Simulation summary

Formula, Space group, System, Method, Remark, Result
K2NiH4, "I4/mmm, No. 139", shear strain of +2.25% between the [001] and [100] directions, r2SCAN meta-GGA, -, E(ε) − E(0) 0.238 meV/atom; shear stress component 0.189 GPa
Tl2O, "R-3m, No. 166", uniaxial [11-20] strain of +1.5%, PET-MAD-S 1.6+D3(BJ) (machine-learned potential), -, "E(ε) − E(0) 0.754 meV/atom; uniaxial stress (+ tensile, − compressive) 0.662 GPa"
Cd2Sn2AsSb3, "C2, No. 5", "(100) biaxial strain, ε = -0.75%", r2SCAN meta-GGA, -, E(ε) − E(0) 0.752 meV/atom; mean in-plane stress (negative in compression) -0.427 GPa
In2Ga5P6Sb, "R3m, No. 160", "(0001) biaxial strain, ε = +1.5%", DFT (PBEsol), -, E(ε) − E(0) 4.430 meV/atom; mean in-plane stress (negative in compression) 2.150 GPa
LaPd2Al2, P4/nmm, +0.5% biaxial strain in the (001) plane, PET-OMAD-S (machine-learned potential), -, E(ε) − E(0) 0.264 meV/atom; mean in-plane stress (negative in compression) 0.437 GPa
ordered Mg0.75Cd0.25F2, "Cmmm, No. 65", "(100) biaxial strain, ε∥ = +3%, ε⊥ = 0", PET-OMat-S (machine-learned potential), -, E(ε) − E(0) 14.28 meV/atom; mean in-plane stress (negative in compression) 5.636 GPa
Ga2AlAs3, "Cmc21, No. 36", uniaxial [100] strain of -0.5%, GFN1-xTB (tight binding), -, "E(ε) − E(0) 0.147 meV/atom; uniaxial stress (+ tensile, − compressive) -0.410 GPa"
hexagonal WC, "P-6m2, No. 187", uniaxial [1-100] strain of -2.4%, PET-MAD-S 1.6 (machine-learned potential), -, "E(ε) − E(0) 10.03 meV/atom; uniaxial stress (+ tensile, − compressive) -12.76 GPa"
InAl3Sb2As2, R3m, -1.5% biaxial strain in the (0001) plane, MACE-MPA-0 (machine-learned potential), -, E(ε) − E(0) 3.948 meV/atom; mean in-plane stress (negative in compression) -1.542 GPa
Fe3Co2, P-3m1, -1.5% biaxial strain in the (0001) plane, PET-OMat-S (machine-learned potential), -, E(ε) − E(0) 5.257 meV/atom; mean in-plane stress (negative in compression) -4.391 GPa
ordered Si0.25Ge0.75, "P3m1, No. 156", "(0001) biaxial strain, ε = -1.5%", Tersoff (force field), -, E(ε) − E(0) 6.090 meV/atom; mean in-plane stress (negative in compression) -3.032 GPa
Sc4C3, I-43d, +1% biaxial strain in the (001) plane, DFT (PBEsol), -, E(ε) − E(0) 1.943 meV/atom; mean in-plane stress (negative in compression) 2.440 GPa
Co4FePtNi12, P-1, -1% uniaxial strain along [100], EAM (force field), -, "E(ε) − E(0) 0.696 meV/atom; uniaxial stress (+ tensile, − compressive) -2.011 GPa"
InSe, "I4/mmm, No. 139", "(110) biaxial strain, ε∥ = -3%, ε⊥ = 0", PET-MAD-S 1.6 (machine-learned potential), -, E(ε) − E(0) 23.27 meV/atom; mean in-plane stress (negative in compression) -5.521 GPa
Cu3AgZn2Si2Te8, "C2, No. 5", "(010) biaxial strain, ε = +1%", PET-OMAD-S (machine-learned potential), -, E(ε) − E(0) 0.984 meV/atom; mean in-plane stress (negative in compression) 0.583 GPa
dhcp Al, "P63/mmc, No. 194", "(0001) biaxial strain, ε = +0.75%", PET-MAD-S 1.6 (machine-learned potential), -, E(ε) − E(0) 0.833 meV/atom; mean in-plane stress (negative in compression) 1.101 GPa
D022 VPt3, -, uniaxial [001] strain of -2%, SevenNet-0 (machine-learned potential), -, "E(ε) − E(0) 2.143 meV/atom; uniaxial stress (+ tensile, − compressive) -2.213 GPa"
Mn2C, Pnnm, -0.8% uniaxial strain along [010], DFT (PBEsol), -, "E(ε) − E(0) 0.363 meV/atom; uniaxial stress (+ tensile, − compressive) -1.736 GPa"
2H-GaAs, -, shear strain of +5.4% between the [0001] and [1-100] directions, GFN1-xTB (tight binding), -, E(ε) − E(0) 5.275 meV/atom; shear stress component 1.319 GPa
SiO2, "P6322, No. 182", "-2.4% strain along the [0001] axis, no transverse cell relaxation", PET-OMat-S (machine-learned potential), -, "E(ε) − E(0) 6.755 meV/atom; uniaxial stress (+ tensile, − compressive) -5.600 GPa"
hexagonal WO3, P6/mmm, +1.12% shear strain between [1-100] and [0001], DFT (PBEsol), -, E(ε) − E(0) 0.355 meV/atom; shear stress component 0.667 GPa
Ba6MoWO12, "R-3, No. 148", "(10-10) biaxial strain, ε = -2%", HSE06 hybrid DFT, doubtful: two programs disagree under PBEsol, E(ε) − E(0) 6.128 meV/atom
Ca2AuO2I, "R-3m, No. 166", "(10-10) biaxial strain, ε = +1.5%", PET-MAD-S 1.6+D3(BJ) (machine-learned potential), -, E(ε) − E(0) 3.084 meV/atom; mean in-plane stress (negative in compression) 1.543 GPa
TiCoPtAl, Pmma, "+1.5% uniaxial strain along [010], other dimensions held", SevenNet-0 (machine-learned potential), -, "E(ε) − E(0) 2.155 meV/atom; uniaxial stress (+ tensile, − compressive) 3.227 GPa"
Li4OBr2, "I4/mmm, No. 139", "(110) biaxial strain, ε = -1%", r2SCAN-L, doubtful: the differences between the cells may be largely numerical noise or rounding, E(ε) − E(0) 0.469 meV/atom
NaLiMgZrSe4, "P2/m, No. 10", "-1.5% strain along the [100] axis, no transverse cell relaxation", CHGNet 0.3.0 (machine-learned potential), -, "E(ε) − E(0) 0.932 meV/atom; uniaxial stress (+ tensile, − compressive) -0.836 GPa"
SrPd2AsP3, Imm2, -0.8% biaxial strain in the (010) plane, PET-OMat-S (machine-learned potential), -, E(ε) − E(0) 1.155 meV/atom; mean in-plane stress (negative in compression) -1.155 GPa
gray As, R-3m, "+2.4% biaxial strain in the (0001) plane, other dimensions held", rev-vdW-DF2, -, E(ε) − E(0) 12.55 meV/atom; mean in-plane stress (negative in compression) 3.752 GPa
tetragonal CaTiO3, -, uniaxial [110] strain of -0.75%, DFT (PBEsol), -, "E(ε) − E(0) 0.578 meV/atom; uniaxial stress (+ tensile, − compressive) -2.221 GPa"
InAl5P3Sb3, "P3m1, No. 156", "(0001) biaxial strain, ε∥ = +1.6%, ε⊥ = 0", PET-OMat-S (machine-learned potential), -, E(ε) − E(0) 5.240 meV/atom; mean in-plane stress (negative in compression) 1.952 GPa
La2Y3LuO9, "P3m1, No. 156", "(10-10) biaxial strain, ε∥ = +1.6%, ε⊥ = 0", r2SCAN meta-GGA, -, E(ε) − E(0) 5.918 meV/atom; mean in-plane stress (negative in compression) 4.386 GPa
wurtzite-derived Zn2PN3, -, "(001) biaxial strain, ε∥ = +2%, ε⊥ = 0", r2SCAN meta-GGA, -, E(ε) − E(0) 11.43 meV/atom; mean in-plane stress (negative in compression) 8.610 GPa